Q: What does DFT-r2SCAN give for tetragonal Sc3CoNi2 intermetallic [P4/mmm, no. 123] (remark: doubtful)?
A: The B0 is 110 GPa.